Computed values

Crystal & Space group & Case & Theory & Remark & Result \\
\hline
Co7Ti4Si6 & Im-3m & - & r2SCAN & - & weighted surface energy of the Wulff shape 2.53 J/m2; equilibrium morphology flatness 1; elongation ratio of the Wulff shape 1; equilibrium crystal shape (ECS) sphericity Ψ 0.97; 5 nm particle formation energy -0.421 eV atom⁻¹ \\
SrNb2Se4 & P212121 & - & HSE06 & - & theoretical E_g 1.09 eV \\
ZrMg2O4 & P4122 & - & r2SCAN & - & modulus of rigidity 73 GPa; Young's modulus E 188 GPa \\
Co2NaAs2 & I4/mmm & - & r2SCAN & - & net spin moment 0.00 μ_B/atom \\
VSb2 & I4/mcm & elements: metals & r2SCAN & another defect is cheaper & formation energy of the most stable exchange antisite pair 2.57 eV \\
AlInNi2 & Fm-3m & - & r2SCAN & - & modulus of rigidity 48 GPa; Young's modulus E 130 GPa \\
GaZn2O2N & Cmc21 & - & a calculation of effective masses (r2SCAN on HSE06's structure, without spin-orbit coupling) & - & energy separation to the next band at the valence band maximum 0.01 eV \\
CrBO3 & R-3c & - & r2SCAN & - & bulk modulus K 215 GPa \\
HfNiF7 & P21 & - & r2SCAN+rVV10 & - & net spin moment 0.11 μ_B/atom \\
SrHf7O15 & P-1 & - & r2SCAN & - & modulus of rigidity 78 GPa; Young's modulus E 202 GPa \\
ZrNF(100) surface & P21/c & - & r2SCAN+rVV10 & - & ionization potential 5.64 eV \\
Ga2ZnP2S & Pmn21 & - & a search for surface states (r2SCAN) & - & theoretical energy gap at the crystal face 2.12 eV \\